First-principles data

## Nb2FeS6 in #8, under uniaxial strain of +1.6% in the [010] direction
LDA results
remark: doubtful
hole eff. mass (directional harmonic avg.): 1.855 m₀

## urea phase IV (CH4N2O)
TASK results
hole eff. mass (directional harmonic avg.): 3.163 m₀

## C10H6Cl2N2S2 in #2, under 1 GPa
SCAN+rVV10 results
hole eff. mass (directional harmonic avg.): 4.519 m₀

## C2Br3N in #36, under 3 GPa
rVV10 results
hole eff. mass (directional harmonic avg.): 1.072 m₀

## Ca2NCl in #166, shear strain of +1.5% between the [1-100] and [11-20] directions
PBEsol results
remark: doubtful
hole eff. mass (directional harmonic avg.): 2.239 m₀

## WMnCaO6 in #149
vdW-DF-C09 results
hole eff. mass (directional harmonic avg.): 1.883 m₀
maximum site-projected spin moment: 2.676 μB

## C2N2Te2 in #19, under 2 GPa
rev-vdW-DF2 results
remark: doubtful: two programs disagree under rev-vdW-DF2
hole eff. mass (directional harmonic avg.): 2.164 m₀

## ordered In0.6Al0.4As0.2Sb0.8 in #44
r²SCAN results
hole eff. mass (directional harmonic avg.): 0.103 m₀
median energy of optical excitations: 3.588 eV

## MgC2 in #136, +1.5% equibiaxial strain in (110)
mTASK results
remark: doubtful
hole eff. mass (directional harmonic avg.): 1.469 m₀

## monoclinic Ga2S3
r²SCAN results
remark: doubtful
hole eff. mass (directional harmonic avg.): 0.883 m₀

## Hf2MoWO10 in Pm, +0.5% biaxial strain in the (001) plane
r²SCAN results
remark: doubtful
hole eff. mass (directional harmonic avg.): 2.818 m₀

## TaNaO3 in #65
GLLB-SC results
hole eff. mass (directional harmonic avg.): 2.217 m₀